Computed values

Compound; Symmetry; Theory; Density [g/cm³]; Mean distance to the nearest neighbour [Å]; Lattice constant a [Å]; Lattice constant c [Å]; Mean distance from the Sc site to its 6 nearest neighbours [Å]
trigonal Cu₂InScO₄; P-3m1; r2SCAN meta-GGA; 5.524; 1.904; 3.260; 11.46; 2.130